We ran LC-ωPBE-D3(BJ)/SMD//B3LYP-D4 on the aqueous Si(OSiH3)2F-OSiH3 + OH⁻ reaction (Si–O cleavage, SiO2 cluster model) (microsolvated by 3 extra waters, 1 mol/L etchant, associative route) (remark: this method missed its lab check) and found that its Gibbs free energy of association of the separated reactants into the reactant complex at 25 °C is 36.9 kJ mol⁻¹, its ΔG(separated reactants → intermediate adduct) at 25 °C is -22.6 kJ mol⁻¹, its G(TS2) − G(separated reactants) for the Si–O bond-breaking step at 25 °C is 28.0 kJ mol⁻¹ and its relative Gibbs energy of the post-reaction complex (25 °C, separated reactants as zero) is -16.9 kJ mol⁻¹.